Computed values

When Ti4CN in No. 119 is calculated with GGA-PBEsol, the formation energy per atom is -1.07 eV per atom.
When HfZr2N3 in No. 187 is calculated with r²SCAN, the formation energy per atom is -1.89 eV per atom.
When Cd4ZnTe5 in No. 160 is calculated with PBEsol+D3(BJ), the formation energy per atom is -0.27 eV per atom.
When Al3TaO7 in C2221 is calculated with MACE-MPA-0 (machine-learned potential), the formation energy per atom is -2.74 eV per atom.
We ran r2SCAN+rVV10 on AgNi2In in No. 194 and found that its formation energy per atom is 0.10 eV per atom.
We ran r2SCAN+SOC on ZnCuGaAl in Cmme and found that its formation energy per atom is 0.01 eV per atom.
We ran SevenNet-l3i5 (machine-learned potential) on Ga5In2As4Sb3 in No. 160 and found that its formation energy per atom is -0.20 eV per atom.
When CdHg2ZnS4 in No. 160 is calculated with r²SCAN, the formation energy per atom is -0.54 eV per atom.
We ran r2SCAN+D3(BJ) on Lu2Si2O7 in C2/m and found that its formation energy per atom is -3.52 eV per atom.
When TiNb2Mn3 in P4/mmm is calculated with SevenNet-l3i5 (machine-learned potential), the formation energy per atom is -0.20 eV per atom.
We ran AM05 on Rb2CdF2Cl2 in No. 139 and found that its formation energy per atom is -2.21 eV per atom.
We ran SevenNet-0 (machine-learned potential) on Mn2CSb in P63/mmc (remark: doubtful: it relaxed to a cell whose proportions differ from the given one's by over 8%) and found that its formation energy per atom is 0.03 eV per atom.